Calculated properties

Q: What does r2SCAN+U+rVV10 give for Rb3Ni2Cl8 (space group C2)?
A: The mean Bader basin volume (Rb) is 27.7 Å³, the mean Bader basin volume (Ni) is 11.9 Å³ and the mean Bader basin volume (Cl) is 32.6 Å³.

Q: What does r2SCAN+rVV10 give for SrPS4 (space group P-1)?
A: The elastic constant (C44) is 14.8 GPa, the elastic constant (C55) is 11.1 GPa, the elastic constant (C66) is 12.1 GPa, the elastic constant (C14) is -2.9 GPa, the elastic constant (C15) is -0.3 GPa and the elastic constant (C16) is 7.6 GPa.

Task: estimate the HSE06 result for Sr2GdTaO6 (space group C2/m).
Answer: calculated least direct gap 5.16 eV and calculated band gap with spin-orbit coupling 5.05 eV

Task: estimate the r2SCAN result for Pd8Si2Te (space group C2/m).
Answer: shear modulus 44.9 GPa, Young's modulus 122 GPa, Poisson ratio 0.36, density 10.1 g/cm³, hydrostatic bulk modulus 147 GPa and universal anisotropy index 1.2

Task: estimate the r2SCAN + SOC result for NaMgBO3 (space group C2/c).
Answer: r2SCAN gap with the coupling 4.60 eV

Task: estimate the HSE06 result for V2O3F3 (space group P1).
Answer: calculated least direct gap 2.85 eV

Q: What does r2SCAN give for La2Ga6Al (space group P-3m1)?
A: The permittivity at 633 nm (ε1) is -2.8 and the permittivity at 633 nm (ε2) is 32.

Task: estimate the r2SCAN+U result for FeSc2PuO8 (space group Cmmm).
Answer: mean Bader basin volume (Fe) 8.0 Å³, mean Bader basin volume (Sc) 8.5 Å³, mean Bader basin volume (Pu) 13.0 Å³ and mean Bader basin volume (O) 13.4 Å³